Relaxed structures from a DFT study of an In vacancy near the interface of pseudomorphic In0.5Ga0.5As on InP(001)

They can include metastable forms and reference structures, such as a clean host or a free molecule. Learned potentials proposed many of the starting structures, and made any amorphous part.

A periodic cell (As56Ga24In71P40, charge +1), relaxed in r2SCAN:
191
Lattice="11.8138 0 0 0 11.8138 0 0 0 35.5036" pbc="T T T"
As 4.356 1.572 0.762
As 10.262 1.571 0.76
As 1.515 4.339 0.762
As 7.421 4.34 0.76
As 4.357 7.479 0.76
As 10.262 7.479 0.763
As 1.514 10.246 0.761
As 7.421 10.246 0.762
In 5.892 0.009 2.203
In 11.798 0.01 2.203
Ga 2.937 2.964 2.239
Ga 8.845 2.965 2.237
In 5.893 5.918 2.204
In 11.799 5.915 2.203
Ga 2.938 8.871 2.237
Ga 8.843 8.871 2.24
As 1.578 1.48 3.692
As 7.486 1.48 3.689
As 4.281 4.469 3.691
As 10.188 4.469 3.692
As 1.579 7.386 3.69
As 7.484 7.389 3.695
As 4.282 10.376 3.691
As 10.187 10.376 3.691
In 5.886 2.98 5.14
In 11.793 2.982 5.145
In 5.885 8.892 5.149
In 11.792 8.886 5.141
Ga 2.932 0.029 5.17
Ga 8.838 0.03 5.171
Ga 2.931 5.935 5.17
Ga 8.839 5.937 5.171
As 4.29 1.518 6.631
As 10.195 1.518 6.632
As 1.56 4.468 6.634
As 7.466 4.466 6.627
As 4.287 7.424 6.632
As 10.196 7.426 6.634
As 1.559 10.371 6.627
As 7.465 10.382 6.637
In 11.788 0.042 8.098
In 5.881 0.057 8.114
Ga 2.93 3.001 8.09
Ga 8.832 3.002 8.088
In 5.88 5.95 8.1
In 11.789 5.955 8.108
Ga 2.921 8.905 8.089
Ga 8.832 8.911 8.09
As 1.564 1.533 9.563
As 7.463 1.56 9.585
As 4.279 4.483 9.575
As 10.18 4.481 9.571
As 1.561 7.447 9.581
As 7.465 7.446 9.565
As 4.276 10.382 9.567
As 10.186 10.391 9.575
Ga 2.923 0.06 11.018
Ga 8.824 0.07 11.021
In 11.788 3.015 11.029
Ga 2.928 5.971 11.033
Ga 8.827 5.979 11.021
In 5.862 8.909 11.042
In 5.883 3.048 11.071
In 11.774 8.921 11.053
As 4.286 1.528 12.496
As 10.179 1.553 12.506
As 1.552 4.511 12.499
As 7.436 4.594 12.546
As 4.277 7.438 12.536
As 10.178 7.431 12.523
As 1.569 10.404 12.511
As 7.463 10.406 12.491
Ga 2.926 3.026 13.921
Ga 8.836 3.101 13.914
Ga 8.773 8.897 13.947
In 5.84 0.015 13.968
In 11.795 0.081 13.958
In 11.785 5.972 13.999
Ga 2.923 8.922 13.987
In 5.888 6.085 14.114
As 7.435 1.616 15.35
As 1.55 1.593 15.408
As 4.28 4.464 15.426
As 10.203 10.315 15.413
As 10.153 4.533 15.478
As 1.543 7.467 15.476
As 4.3 10.346 15.477
As 7.414 7.669 15.628
Ga 9.106 0.333 16.513
Ga 2.929 0.085 16.795
In 5.854 3.014 16.942
In 11.79 3.049 16.91
Ga 2.954 5.971 16.87
Ga 8.774 6.048 16.914
In 11.783 8.922 17.014
In 5.975 9.316 17.314
As 4.378 1.353 18.316
As 10.278 1.38 18.333
As 7.45 4.54 18.346
As 4.422 7.355 18.301
As 1.604 10.444 18.339
As 1.54 4.565 18.352
As 10.201 7.382 18.524
In 5.952 11.384 19.515
In 2.951 2.916 19.878
In 8.786 2.887 19.892
In 5.916 5.947 19.91
In 2.948 8.782 19.913
As 8.766 8.91 19.927
In 11.786 11.704 19.905
In 11.792 5.86 20.006
P 7.3 1.227 21.148
P 4.483 4.371 21.349
P 7.545 7.422 21.345
P 10.292 10.098 21.335
P 4.474 10.26 21.322
P 1.446 1.421 21.352
P 10.331 4.298 21.376
P 1.49 7.323 21.413
In 5.928 2.777 22.743
In 5.944 8.84 22.84
In 2.98 11.749 22.79
In 8.808 11.721 22.756
In 0.008 2.868 22.884
In 2.992 5.82 22.852
In 8.914 5.816 22.859
In 0.018 8.741 22.913
P 7.375 4.314 24.237
P 4.434 1.404 24.29
P 10.309 1.357 24.265
P 1.488 4.368 24.321
P 4.478 7.319 24.287
P 1.494 10.288 24.291
P 7.4 10.291 24.331
P 10.335 7.298 24.364
In 2.969 2.887 25.794
In 8.861 2.873 25.762
In 0.021 5.832 25.83
In 5.928 5.81 25.765
In 2.98 8.8 25.774
In 8.859 8.803 25.823
In -0.001 11.744 25.784
In 5.907 11.763 25.801
P 1.472 1.417 27.254
P 7.384 1.429 27.266
P 4.438 4.375 27.261
P 10.329 4.352 27.257
P 1.497 7.337 27.263
P 7.376 7.305 27.259
P 4.431 10.284 27.265
P 10.344 10.285 27.276
In 5.908 8.801 28.746
In 0.002 2.897 28.751
In 5.913 2.908 28.756
In 8.866 5.847 28.752
In 2.967 5.86 28.755
In 0.014 8.812 28.755
In 2.951 11.764 28.752
In 8.863 11.77 28.757
P 4.418 1.446 30.223
P 10.327 1.446 30.233
P 1.478 4.383 30.219
P 7.386 4.384 30.233
P 10.331 7.348 30.219
P 4.422 7.353 30.233
P 1.479 10.292 30.233
P 7.382 10.286 30.219
In 2.951 2.923 31.731
In 8.86 2.922 31.739
In 0.001 5.873 31.691
In 5.908 5.876 31.698
In 2.953 8.829 31.738
In 8.861 8.827 31.727
In 5.904 11.78 31.688
In 11.812 11.782 31.698
P 1.461 1.435 33.193
P 7.365 1.431 33.191
P 4.425 4.432 33.192
P 10.335 4.434 33.194
P 1.46 7.339 33.193
P 7.371 7.342 33.193
P 4.428 10.341 33.194
P 10.331 10.337 33.191
In 5.899 2.939 34.652
In 11.808 2.941 34.654
In 2.947 5.894 34.706
In 8.855 5.896 34.706
In 5.902 8.848 34.653
In 11.806 8.846 34.653
In 2.947 11.803 34.706
In 8.853 11.8 34.704

A periodic cell (As56Ga24In71P40, charge +1), relaxed in r2SCAN:
191
Lattice="11.8138 0 0 0 11.8138 0 0 0 35.5036" pbc="T T T"
As 4.376 1.575 0.761
As 10.282 1.576 0.761
As 1.534 4.344 0.763
As 7.441 4.344 0.763
As 4.376 7.483 0.761
As 10.282 7.483 0.761
As 1.534 10.251 0.763
As 7.441 10.25 0.762
In 0.002 0.009 2.2
In 5.91 0.009 2.2
Ga 2.955 2.96 2.234
Ga 8.863 2.959 2.235
In 0.002 5.916 2.2
In 5.909 5.916 2.201
Ga 2.956 8.867 2.235
Ga 8.863 8.867 2.234
As 1.607 1.468 3.693
As 7.514 1.467 3.694
As 4.309 4.456 3.69
As 10.217 4.457 3.691
As 1.606 7.375 3.693
As 7.515 7.376 3.693
As 4.31 10.363 3.691
As 10.216 10.363 3.69
In 0.004 2.964 5.143
In 5.911 2.964 5.141
In 0.003 8.87 5.143
In 5.912 8.871 5.144
Ga 2.958 0.008 5.17
Ga 8.865 0.006 5.169
Ga 2.958 5.914 5.169
Ga 8.865 5.915 5.17
As 4.326 1.488 6.631
As 10.233 1.486 6.63
As 1.597 4.439 6.634
As 7.502 4.438 6.631
As 4.326 7.393 6.63
As 10.232 7.396 6.633
As 1.595 10.345 6.632
As 7.506 10.345 6.637
In 0.003 0.007 8.107
In 5.911 0.009 8.106
Ga 2.959 2.96 8.092
Ga 8.866 2.96 8.087
In 0.004 5.916 8.106
In 5.913 5.917 8.106
Ga 2.959 8.867 8.088
Ga 8.865 8.865 8.098
As 1.605 1.49 9.574
As 7.513 1.492 9.571
As 4.319 4.432 9.572
As 10.223 4.431 9.568
As 1.605 7.399 9.571
As 7.508 7.396 9.579
As 4.319 10.336 9.568
As 10.229 10.341 9.58
Ga 2.96 0 11.031
Ga 8.862 0.008 11.037
In 0 2.958 11.045
In 5.913 2.959 11.046
Ga 2.957 5.913 11.031
Ga 8.866 5.908 11.035
In 0.01 8.864 11.054
In 5.905 8.866 11.053
As 4.327 1.466 12.506
As 10.232 1.476 12.517
As 1.593 4.45 12.507
As 7.501 4.445 12.517
As 4.316 7.374 12.517
As 10.232 7.375 12.506
As 1.61 10.355 12.52
As 7.502 10.355 12.508
Ga 2.955 2.953 13.947
In 0.006 0.001 14.008
Ga 8.86 2.957 13.976
In -0.001 5.911 14.011
In 5.903 5.907 14.012
Ga 2.96 8.858 13.983
Ga 8.865 8.863 13.957
In 5.91 11.811 14.012
As 1.614 1.508 15.436
As 4.301 4.402 15.44
As 7.511 7.414 15.432
As 10.221 10.313 15.429
As 7.51 1.491 15.455
As 10.216 4.425 15.459
As 1.582 7.419 15.463
As 4.341 10.301 15.469
In 11.809 2.948 16.94
In 5.914 2.959 16.945
Ga 2.957 5.921 16.89
Ga 8.873 5.961 16.93
Ga 2.954 11.798 16.885
Ga 8.841 11.759 16.924
In 11.743 8.835 17.002
In 5.984 8.877 17.013
As 4.402 1.349 18.344
As 10.29 1.364 18.34
As 1.508 4.555 18.343
As 1.515 10.444 18.342
As 7.431 4.548 18.35
As 4.402 7.272 18.355
As 10.082 7.457 18.477
As 7.663 10.265 18.481
In 2.955 2.952 19.909
In 8.86 2.951 19.881
In 11.725 5.982 19.947
In 2.953 8.859 19.879
In 5.993 11.725 19.942
In 11.753 11.756 20.019
In 5.979 5.974 20.052
P 7.565 7.566 21.18
P 10.188 10.188 21.203
P 1.469 1.49 21.372
P 7.385 1.489 21.378
P 4.437 4.412 21.372
P 10.325 4.417 21.383
P 1.457 7.416 21.375
P 4.455 10.293 21.377
In 2.946 5.908 22.838
In 8.774 5.977 22.76
In 5.995 8.776 22.787
In 11.721 8.903 22.792
In 8.908 11.742 22.767
In 2.957 11.798 22.833
In 5.901 2.945 22.876
In 11.807 2.953 22.872
P 4.421 1.459 24.324
P 10.323 1.452 24.299
P 1.476 4.436 24.323
P 7.389 4.444 24.303
P 4.441 7.381 24.294
P 10.314 7.373 24.289
P 1.453 10.331 24.287
P 7.39 10.33 24.288
In 2.947 2.947 25.803
In 8.852 2.947 25.775
In 5.899 5.901 25.787
In 11.792 5.917 25.781
In 2.946 8.852 25.764
In 8.856 8.856 25.777
In 5.915 11.789 25.781
In 11.808 11.807 25.785
P 1.467 1.47 27.272
P 7.379 1.469 27.262
P 4.428 4.428 27.273
P 10.331 4.426 27.261
P 1.471 7.382 27.259
P 7.377 7.381 27.265
P 4.42 10.33 27.257
P 10.334 10.333 27.266
In 5.905 2.945 28.746
In 11.805 2.953 28.747
In 2.945 5.906 28.748
In 8.852 5.903 28.744
In 5.899 8.855 28.741
In 11.811 8.859 28.743
In 2.951 11.806 28.748
In 8.859 11.81 28.746
P 4.421 1.481 30.228
P 10.327 1.484 30.23
P 1.476 4.422 30.229
P 7.385 4.42 30.229
P 4.419 7.391 30.229
P 10.329 7.389 30.224
P 1.478 10.327 30.23
P 7.382 10.328 30.224
In 5.905 -0.001 31.689
In 11.812 0.002 31.688
In 2.951 2.953 31.728
In 8.858 2.954 31.73
In 5.904 5.907 31.687
In 11.81 5.909 31.689
In 2.951 8.861 31.73
In 8.857 8.86 31.723
P 1.469 1.456 33.195
P 7.375 1.456 33.195
P 4.434 4.455 33.193
P 10.341 4.456 33.194
P 1.468 7.363 33.196
P 7.376 7.363 33.192
P 4.435 10.362 33.194
P 10.341 10.362 33.191
In 0 2.959 34.649
In 5.907 2.959 34.649
In -0.001 8.866 34.648
In 5.908 8.865 34.648
In 2.954 0.004 34.7
In 8.861 0.003 34.699
In 2.954 5.91 34.7
In 8.86 5.911 34.7

A periodic cell (As56Ga24In71P40, charge +2, net moment 1 μB), relaxed in r2SCAN:
191
Lattice="11.8138 0 0 0 11.8138 0 0 0 35.5036" pbc="T T T"
As 4.372 1.584 0.764
As 10.279 1.584 0.763
As 1.531 4.351 0.766
As 7.438 4.351 0.766
As 4.372 7.491 0.763
As 10.279 7.491 0.764
As 1.531 10.258 0.766
As 7.438 10.258 0.766
In 5.902 0.014 2.2
In 11.809 0.014 2.2
Ga 2.949 2.964 2.236
Ga 8.856 2.964 2.237
In 5.902 5.921 2.2
In 11.809 5.921 2.2
Ga 2.949 8.871 2.236
Ga 8.856 8.872 2.237
As 1.602 1.471 3.692
As 7.509 1.469 3.692
As 4.304 4.46 3.688
As 10.211 4.46 3.689
As 1.601 7.377 3.693
As 7.509 7.378 3.692
As 4.304 10.367 3.689
As 10.211 10.367 3.689
In 5.901 2.965 5.138
In 11.809 2.966 5.14
In 5.902 8.873 5.14
In 11.807 8.872 5.14
Ga 2.949 0.01 5.169
Ga 8.856 0.008 5.169
Ga 2.949 5.916 5.169
Ga 8.856 5.916 5.169
As 4.32 1.486 6.625
As 10.227 1.485 6.624
As 1.592 4.436 6.628
As 7.497 4.435 6.625
As 4.321 7.393 6.623
As 10.226 7.394 6.627
As 1.591 10.342 6.626
As 7.5 10.341 6.63
In 5.902 0.006 8.1
In 11.808 0.004 8.1
Ga 2.951 2.958 8.087
Ga 8.857 2.958 8.083
In 5.904 5.913 8.098
In 11.808 5.913 8.1
Ga 2.951 8.865 8.083
Ga 8.857 8.863 8.093
As 1.601 1.482 9.561
As 7.509 1.484 9.559
As 4.316 4.426 9.56
As 10.219 4.424 9.558
As 1.602 7.391 9.558
As 7.503 7.387 9.566
As 4.314 10.33 9.557
As 10.224 10.333 9.566
Ga 8.857 0.002 11.025
In 11.806 2.949 11.035
In 5.905 2.951 11.036
Ga 2.95 5.905 11.02
Ga 8.859 5.902 11.025
In 0.003 8.857 11.041
In 5.896 8.856 11.041
Ga 2.953 11.807 11.021
As 4.323 1.456 12.491
As 10.23 1.46 12.501
As 1.592 4.436 12.489
As 7.5 4.431 12.501
As 4.31 7.364 12.502
As 10.23 7.363 12.489
As 1.604 10.344 12.501
As 7.497 10.344 12.487
Ga 2.949 2.941 13.935
Ga 8.862 8.856 13.936
Ga 8.86 2.943 13.96
In 5.895 5.894 13.993
In 11.809 5.896 13.993
Ga 2.946 8.846 13.966
In 0.002 11.802 13.997
In 5.902 11.797 13.993
As 1.61 1.494 15.425
As 7.509 1.471 15.434
As 4.298 4.388 15.424
As 10.219 4.402 15.438
As 1.568 7.41 15.446
As 7.516 7.395 15.403
As 4.328 10.289 15.446
As 10.223 10.293 15.415
In 5.908 2.936 16.923
In 11.807 2.935 16.933
Ga 2.938 5.904 16.864
Ga 8.902 5.963 16.898
Ga 8.846 11.746 16.9
Ga 2.945 11.783 16.874
In 11.719 8.801 17.002
In 5.979 8.865 16.965
As 4.398 1.334 18.334
As 10.284 1.346 18.332
As 1.502 4.548 18.338
As 7.46 4.519 18.305
As 4.377 7.282 18.313
As 1.503 10.421 18.33
As 7.632 10.263 18.446
As 10.031 7.463 18.486
In 2.938 2.929 19.901
In 8.861 2.938 19.882
In 5.907 5.885 19.921
In 11.723 5.999 19.923
In 2.944 8.854 19.882
In 6 11.733 19.942
In 11.726 11.716 20.013
P 10.157 10.159 21.225
P 1.451 1.462 21.362
P 7.394 1.485 21.384
P 4.426 4.395 21.375
P 10.359 4.398 21.363
P 7.36 7.343 21.41
P 1.451 7.417 21.376
P 4.442 10.311 21.366
In 2.94 5.911 22.835
In 8.903 5.896 22.848
In 11.732 8.925 22.801
In 2.951 11.809 22.84
In 8.928 11.751 22.782
In 0.011 2.941 22.876
In 5.909 2.939 22.877
In 5.93 8.884 22.872
P 4.424 1.466 24.329
P 10.334 1.458 24.313
P 1.486 4.434 24.327
P 7.388 4.436 24.32
P 4.436 7.374 24.31
P 10.351 7.39 24.323
P 1.462 10.337 24.302
P 7.408 10.36 24.323
In 0.004 0 25.8
In 8.868 2.945 25.798
In 2.956 2.952 25.814
In 0.005 5.914 25.806
In 5.91 5.908 25.807
In 2.947 8.863 25.784
In 8.86 8.856 25.801
In 5.916 11.811 25.807
P 1.475 1.477 27.282
P 7.385 1.482 27.28
P 4.435 4.434 27.282
P 10.341 4.432 27.273
P 1.485 7.388 27.277
P 7.382 7.386 27.282
P 4.426 10.338 27.27
P 10.34 10.339 27.276
In 2.956 0.001 28.76
In 8.866 0.002 28.758
In 0 2.958 28.759
In 5.912 2.958 28.762
In 2.958 5.912 28.763
In 8.862 5.908 28.758
In 0.004 8.867 28.755
In 5.903 8.864 28.755
P 4.425 1.491 30.236
P 10.331 1.492 30.238
P 1.483 4.43 30.237
P 7.391 4.43 30.24
P 4.426 7.4 30.241
P 10.335 7.398 30.233
P 1.484 10.336 30.239
P 7.387 10.338 30.233
In 0.001 0.009 31.694
In 5.908 0.008 31.695
In 2.954 2.96 31.735
In 8.861 2.96 31.738
In 0.001 5.915 31.695
In 5.909 5.916 31.697
In 2.953 8.868 31.738
In 8.86 8.867 31.729
P 1.47 1.465 33.2
P 7.376 1.465 33.201
P 4.436 4.464 33.198
P 10.343 4.465 33.199
P 1.47 7.372 33.202
P 7.379 7.373 33.2
P 4.437 10.372 33.199
P 10.342 10.371 33.196
In 2.952 0.01 34.703
In 8.859 0.009 34.702
In 5.905 2.965 34.652
In 11.812 2.965 34.651
In 2.952 5.916 34.703
In 8.86 5.917 34.703
In 5.906 8.873 34.651
In 11.811 8.872 34.65

A periodic cell (As56Ga24In71P40, charge +3), relaxed in r2SCAN:
191
Lattice="11.8138 0 0 0 11.8138 0 0 0 35.5036" pbc="T T T"
As 4.363 1.573 0.763
As 10.271 1.572 0.762
As 1.523 4.337 0.763
As 7.429 4.339 0.762
As 4.365 7.479 0.762
As 10.27 7.48 0.764
As 1.521 10.244 0.762
As 7.43 10.244 0.763
In 5.899 0.005 2.192
In 11.806 0.005 2.193
Ga 2.945 2.959 2.231
Ga 8.852 2.96 2.229
In 5.899 5.913 2.194
In 11.806 5.912 2.192
Ga 2.944 8.866 2.229
Ga 8.851 8.867 2.231
As 1.591 1.468 3.68
As 7.497 1.469 3.677
As 4.292 4.46 3.679
As 10.199 4.461 3.679
As 1.59 7.374 3.678
As 7.497 7.377 3.68
As 4.292 10.367 3.678
As 10.198 10.368 3.679
Ga 2.944 0.014 5.146
Ga 8.85 0.018 5.145
In 5.896 2.966 5.113
In 11.804 2.968 5.114
Ga 2.942 5.921 5.145
Ga 8.85 5.924 5.147
In 5.895 8.875 5.115
In 11.801 8.873 5.113
As 4.305 1.5 6.608
As 10.211 1.502 6.606
As 1.575 4.445 6.607
As 7.481 4.446 6.602
As 4.302 7.406 6.606
As 10.21 7.409 6.61
As 1.574 10.35 6.603
As 7.48 10.358 6.605
Ga 2.942 2.977 8.05
Ga 8.849 2.983 8.045
Ga 2.936 8.88 8.046
Ga 8.843 8.891 8.047
In 5.896 0.025 8.064
In 11.805 0.024 8.055
In 5.892 5.926 8.056
In 11.803 5.93 8.061
As 1.58 1.507 9.534
As 7.487 1.52 9.535
As 4.292 4.457 9.539
As 10.201 4.456 9.536
As 1.583 7.411 9.54
As 7.48 7.419 9.527
As 4.288 10.359 9.531
As 10.204 10.368 9.534
Ga 2.939 0.03 10.968
Ga 8.858 0.053 10.964
In 5.889 2.989 10.989
In 11.805 2.988 10.983
Ga 2.934 5.93 10.985
Ga 8.847 5.954 10.958
In 5.867 8.873 10.979
In 11.79 8.884 10.978
As 7.476 10.382 12.421
As 4.293 1.5 12.463
As 10.21 1.521 12.479
As 1.569 4.471 12.476
As 7.475 4.509 12.455
As 4.285 7.402 12.492
As 10.21 7.398 12.469
As 1.568 10.373 12.458
Ga 8.831 8.914 13.829
In 0.008 0.049 13.923
In 5.903 0.024 13.887
Ga 2.935 2.983 13.891
Ga 8.868 3.066 13.868
Ga 2.888 8.873 13.9
In 5.882 5.937 13.959
In 11.799 5.936 13.952
As 7.458 1.6 15.328
As 1.586 1.54 15.411
As 4.277 4.427 15.41
As 7.546 7.468 15.417
As 10.206 10.3 15.381
As 4.265 10.387 15.368
As 10.194 4.481 15.453
As 1.542 7.438 15.451
Ga 9.13 0.324 16.485
In 5.615 8.619 16.659
Ga 2.902 0.018 16.836
Ga 2.89 5.89 16.837
In 5.903 3.02 16.902
In 11.793 2.981 16.895
Ga 8.841 5.973 16.912
In 11.764 8.889 16.971
As 4.389 1.37 18.286
As 10.241 1.368 18.344
As 7.44 4.558 18.342
As 1.534 10.444 18.337
As 1.488 4.541 18.357
As 4.311 7.242 18.393
As 10.182 7.396 18.523
In 2.93 2.947 19.901
In 8.834 2.975 19.883
In 2.9 8.857 19.904
As 8.701 8.931 19.89
In 11.748 11.728 19.938
In 5.951 5.934 19.972
In 11.793 5.905 20.027
In 5.658 0.177 20.187
P 10.225 10.111 21.313
P 1.437 1.432 21.365
P 7.413 1.469 21.392
P 10.35 4.345 21.404
P 4.465 4.397 21.381
P 1.494 7.373 21.42
P 7.543 7.459 21.357
P 4.414 10.239 21.43
In 0.017 2.898 22.918
In 5.901 2.938 22.927
In 2.976 5.863 22.888
In 8.928 5.86 22.895
In 5.97 8.842 22.922
In 11.794 8.766 22.917
In 8.845 11.721 22.867
In 2.91 11.789 22.9
P 4.415 1.44 24.338
P 10.329 1.398 24.311
P 1.485 4.401 24.343
P 7.396 4.423 24.332
P 4.465 7.345 24.322
P 1.439 10.299 24.33
P 10.333 7.336 24.394
P 7.391 10.319 24.387
In 8.865 2.908 25.82
In 2.961 8.828 25.816
In 2.951 2.927 25.852
In 0.018 5.861 25.869
In 5.915 5.878 25.855
In 8.862 8.829 25.883
In 5.89 11.8 25.862
In 11.804 11.779 25.855
P 1.469 1.448 27.296
P 7.381 1.46 27.295
P 4.431 4.406 27.298
P 10.333 4.385 27.29
P 1.491 7.36 27.292
P 7.377 7.352 27.315
P 4.415 10.309 27.291
P 10.338 10.313 27.317
In 5.908 2.935 28.796
In 11.811 2.925 28.796
In 2.958 5.886 28.798
In 8.864 5.872 28.796
In 0.011 8.833 28.796
In 5.896 8.84 28.795
In 2.947 11.79 28.796
In 8.855 11.797 28.801
P 4.419 1.466 30.247
P 1.478 4.404 30.247
P 10.332 7.368 30.246
P 7.379 10.313 30.249
P 10.325 1.467 30.257
P 7.386 4.403 30.257
P 4.419 7.375 30.257
P 1.479 10.31 30.257
In -0.001 5.891 31.719
In 5.906 5.894 31.721
In 5.901 11.801 31.72
In 11.809 11.798 31.721
In 2.95 2.939 31.757
In 8.857 2.939 31.766
In 2.95 8.847 31.767
In 8.858 8.844 31.752
P 1.464 1.444 33.205
P 7.369 1.444 33.208
P 4.428 4.444 33.205
P 10.337 4.446 33.208
P 1.463 7.35 33.208
P 7.373 7.353 33.205
P 10.333 10.349 33.204
P 4.429 10.353 33.209
In 5.901 2.949 34.661
In 11.81 2.948 34.661
In 2.949 5.901 34.716
In 8.856 5.904 34.715
In 5.903 8.855 34.66
In 11.807 8.854 34.661
In 2.948 11.81 34.716
In 8.855 11.808 34.715

A periodic cell (As56Ga24In71P40, charge +3), relaxed in r2SCAN:
191
Lattice="11.8138 0 0 0 11.8138 0 0 0 35.5036" pbc="T T T"
As 4.369 1.579 0.761
As 10.277 1.577 0.761
As 1.532 4.341 0.764
As 7.436 4.342 0.764
As 4.373 7.486 0.76
As 10.276 7.487 0.76
As 7.439 10.248 0.764
As 1.53 10.25 0.764
In 5.906 0.009 2.194
In 11.812 0.008 2.197
Ga 2.952 2.957 2.24
Ga 8.858 2.955 2.236
In 5.906 5.916 2.198
In 11.812 5.916 2.193
Ga 2.954 8.865 2.235
Ga 8.861 8.864 2.24
As 1.607 1.46 3.688
As 7.515 1.458 3.685
As 4.311 4.455 3.683
As 10.218 4.452 3.677
As 1.609 7.367 3.681
As 7.517 7.366 3.689
As 4.312 10.362 3.681
As 10.219 10.36 3.684
In 0.004 2.96 5.134
In 5.914 2.958 5.132
In 0.012 8.865 5.132
In 5.915 8.867 5.133
Ga 2.961 0 5.167
Ga 2.96 5.911 5.166
Ga 8.872 5.902 5.167
Ga 8.867 11.812 5.168
As 4.334 1.48 6.612
As 10.24 1.478 6.614
As 1.599 4.431 6.614
As 7.515 4.42 6.617
As 4.334 7.388 6.612
As 10.253 7.376 6.609
As 1.607 10.331 6.618
As 7.515 10.331 6.62
In 5.92 0 8.09
Ga 8.875 2.942 8.087
Ga 2.965 2.955 8.07
In 0.019 5.905 8.107
In 5.925 5.908 8.085
Ga 8.887 8.844 8.068
Ga 2.975 8.86 8.085
In 0.014 11.811 8.089
As 1.618 1.483 9.538
As 4.332 4.421 9.532
As 7.537 7.379 9.535
As 10.25 10.31 9.539
As 7.526 1.467 9.556
As 10.239 4.413 9.555
As 1.632 7.384 9.558
As 4.338 10.328 9.551
Ga 2.976 0.008 11.003
In 0.015 2.931 11.033
In 5.915 2.948 11.015
Ga 2.998 5.902 11.017
Ga 8.875 5.894 11.016
In 0.037 8.856 11.037
In 5.958 8.861 11.013
Ga 8.877 11.768 11.002
As 10.252 1.399 12.46
As 4.348 1.453 12.482
As 1.627 4.429 12.463
As 7.491 4.436 12.474
As 4.401 7.36 12.47
As 10.249 7.365 12.469
As 7.528 10.33 12.505
As 1.632 10.372 12.48
Ga 2.981 2.944 13.919
Ga 8.83 2.866 13.852
In 0.03 5.895 13.948
Ga 8.9 8.832 13.95
Ga 3.061 8.898 13.872
In 5.958 5.915 14.04
In 0.007 11.772 14.022
In 5.926 11.797 13.999
As 10.225 4.289 15.251
As 1.669 7.479 15.272
As 1.635 1.496 15.409
As 7.512 1.49 15.429
As 4.293 4.418 15.428
As 7.611 7.384 15.488
As 4.384 10.286 15.47
As 10.217 10.272 15.473
Ga 8.973 5.727 16.79
Ga 2.931 6.009 16.776
In 11.787 2.928 16.852
In 5.926 2.987 16.922
In 0.112 8.843 16.88
Ga 2.967 11.796 16.862
Ga 8.806 11.766 16.938
In 6.043 8.871 17.045
As 1.13 4.932 18.136
As 10.937 6.67 18.07
As 4.341 1.429 18.327
As 10.286 1.383 18.316
As 7.466 4.558 18.344
As 4.387 7.279 18.322
As 1.531 10.462 18.358
As 7.667 10.306 18.533
In 8.847 2.933 19.897
In 2.978 8.874 19.891
In 5.961 11.766 19.9
In 2.942 2.926 20.002
In 5.996 6.023 20.041
In 11.703 11.751 20.016
In 11.716 5.978 20.444
P 7.571 7.598 21.205
P 10.14 10.216 21.243
P 1.387 1.498 21.397
P 7.34 1.515 21.389
P 4.405 4.484 21.36
P 4.446 10.329 21.385
P 10.209 4.351 21.546
P 1.518 7.522 21.52
In 5.988 8.79 22.793
In 2.942 11.81 22.843
In 8.847 11.769 22.796
In 5.859 2.97 22.88
In 2.966 5.933 22.932
In 8.679 6.011 22.852
In 11.67 8.97 22.873
In 11.772 2.928 22.98
P 4.387 1.486 24.334
P 4.451 7.425 24.346
P 10.282 7.392 24.327
P 7.354 10.348 24.318
P 1.429 10.382 24.33
P 10.27 1.436 24.36
P 1.458 4.452 24.361
P 7.32 4.452 24.353
In 5.884 -0.001 25.797
In 11.777 0.01 25.848
In 2.929 2.96 25.837
In 8.809 2.963 25.815
In 11.768 5.935 25.815
In 2.922 8.877 25.794
In 8.825 8.883 25.811
In 5.87 5.925 25.851
P 1.447 1.492 27.305
P 7.345 1.48 27.29
P 4.398 4.442 27.31
P 10.304 4.44 27.279
P 1.45 7.402 27.28
P 7.362 7.402 27.302
P 10.307 10.341 27.304
P 4.396 10.357 27.279
In 2.93 0.009 28.775
In 8.832 0.013 28.771
In 5.883 2.96 28.775
In 11.78 2.973 28.771
In 2.918 5.924 28.774
In 8.837 5.918 28.771
In 5.874 8.877 28.762
In 11.792 8.87 28.772
P 10.308 1.497 30.245
P 1.455 4.436 30.249
P 7.371 4.431 30.247
P 4.401 7.406 30.243
P 10.316 7.398 30.247
P 1.463 10.338 30.248
P 7.363 10.341 30.245
P 4.403 1.494 30.25
In 5.889 0.011 31.704
In 11.796 0.013 31.698
In 2.933 2.965 31.742
In 8.842 2.964 31.745
In 5.888 5.92 31.696
In 11.794 5.919 31.709
In 2.936 8.872 31.745
In 8.84 8.869 31.735
P 1.456 1.462 33.203
P 7.364 1.463 33.206
P 4.423 4.465 33.199
P 10.329 4.463 33.206
P 1.459 7.371 33.208
P 7.365 7.369 33.201
P 4.424 10.37 33.205
P 10.33 10.37 33.197
In 11.802 8.874 34.65
In 2.943 0.009 34.705
In 8.851 0.006 34.703
In 5.894 2.966 34.651
In 11.803 2.963 34.652
In 2.945 5.915 34.706
In 8.848 5.916 34.705
In 5.899 8.871 34.651
